Calculated properties

## monoclinic Ce₂Mo₃O₁₂ [C2/c]
GGA-PBEsol results
PBEsol Eg of the non-f bands at the Hubbard-I valence: 3.5 eV